Q: What does HSE06 on r²SCAN geometries give for an O atom (bonded to 1 In and 2 Zn; to 2 In and 1 Zn without the defect; 2.63 Å from the defect) at an O vacancy holding one H (charge +1; as H on metal; the missing O was bonded to 1 In, 1 Ga and 1 Zn; nearest metals In at 2.1 Å, Zn at 2.4 Å, Ga at 3.3 Å, In at 3.5 Å and Zn at 3.7 Å) in underdense amorphous InGaZnO₄ of density 5.24 g/cm³ (remark: such values missed their lab check; a learned potential made the glass; includes a lasting rearrangement of the glass; the sign means little, as η is near 1)?
A: The C_Q(¹⁷O) is 4.40 MHz.

Q: What does ωB97M-V//ωB97X-D3(BJ) give for the gas-phase reaction Hf(CH3O)3Cp + Si(OH)2(OSiH3)2 → Hf(OSi(OH)(OSiH3)2)(CH3O)3 + CpH (second reactant: a molecular model of a geminal silanol; surface modeled: silica)?
A: The Eckart-barrier tunneling enhancement factor at the highest saddle point at 100 °C is 2.7, the Eckart-barrier tunneling enhancement factor at the highest saddle point at 200 °C is 1.9, the Eckart-barrier tunneling enhancement factor at the highest saddle point at 300 °C is 1.5 and the Eckart-barrier tunneling enhancement factor at the highest saddle point at 400 °C is 1.4.

Task: estimate the r²SCAN on r²SCAN+rVV10 geometries result for a surface Ru atom (bonded to 9 Ru, and to 2 C of the adsorbate; 0.2 Å above the adsorbate-free surface's top heavy atom) beside reacted tricarbonyl(1,3-cyclohexadiene)ruthenium (split into C8H8O2Ru (on Ru) and CO (on Ru)) on uncovered (0001) face of ruthenium (surface coverage 0.99 nm⁻²) (remark: other products may be lower).
Answer: ground-state QTAIM charge of Ru 0.17 e and Bader charge on Ru in the core-hole state, including the charge of the hole -0.14 e

Task: estimate the rev-vdW-DF2//PBE0-D3(BJ) result for the gas-phase reaction MoOBr4 → MoBr4 + O (remark: not checked against measurements).
Answer: Δ_rH(298 K) 543.8 kJ/mol

Task: estimate the RPBE on rescaled r²SCAN geometries result for a free-standing 1.72 nm diameter [001] nanowire of tetragonal CuAl₂ intermetallic (space group #140) (78-atom Al₅₂Cu₂₆ repeat unit, axial transport at 300 K) (remark: not checked against measurements; the k-mesh may miscount a channel).
Answer: ballistic conductance 12.4 G₀, G_ballistic/A 0.395 ×10¹⁵ S/m², area-normalized ballistic conductance relative to bulk 0.350 and electrical conductivity normalized to the bulk value for the same constant relaxation time 0.139

Q: What does transition-state theory on r²SCAN+rVV10 give for the ligand transfer O* + SO2Cl2 → O-SO2Cl* + Cl*, which hands Cl to a top Al atom (originally bonded to 3 O) on bare amorphous Al2O3 (1.11 nm² cell) (remark: not checked against measurements; a higher saddle may lie on the way; one patch of a glass that a learned potential made)?
A: The base-10 logarithm of the forward rate per unoccupied site in s⁻¹, from the gas at 1 Torr, 150 °C is 2.9, the base-10 logarithm of the forward rate per unoccupied site in s⁻¹, from the gas at 1 Torr, 250 °C is 2.5, the base-10 logarithm of the forward rate per unoccupied site in s⁻¹, from the gas at 1 Torr, 350 °C is 2.2, the log10 of the kinetic constant in s⁻¹ for the adsorbed molecule passing over the barrier at 150 °C is 5.6, the log10 of the kinetic constant in s⁻¹ for the adsorbed molecule passing over the barrier at 250 °C is 7.2 and the log10 of the kinetic constant in s⁻¹ for the adsorbed molecule passing over the barrier at 350 °C is 8.3.

Q: What does r²SCAN on HSE06 geometries give for a C dopant on an O site in polar orthorhombic HfO₂ (space group #29) (charge +3, spin 1/2, on the O site with 4 Hf at a mean 2.18 Å, about C1 symmetry, nucleus: Hf with 7 O at 2.03 to 2.28 Å, 4.77 Å from the atom with the most spin) (remark: the electron may be partly the host's own)?
A: The Voronoi atomic spin population ρ is 0.005 electrons.

Q: What does r²SCAN+rVV10 give for the reaction Si-H* + HfCl4 → Si-HfCl3* + HCl (ligand exchange on a hydrogen-ended surface) on H-ended Si(111), one H bonded to each top-layer Si atom (1.15 nm² supercell)?
A: The zero-point correction to E_a from the adsorbed state is -0.06 eV, the zero-point energy correction to the transition-state energy relative to the separated reactants is -0.05 eV, the ZPE correction to the adsorption energy of the unreacted adsorbed state is 0.00 eV and the ZPE correction to the reaction energy, separated reactants → separated products is -0.04 eV.